Task: estimate the VASP (PBE+U) result for Ca in a 8 nm thick Al2Ga17In17N36 layer.
Answer: trap energy E_T − E_V 0.5296 eV, electron capture barrier height 0.410 eV, log₁₀ of the SRH-limited carrier lifetime -4.70 s and log₁₀ η_int at 10 A/cm² 1.90 %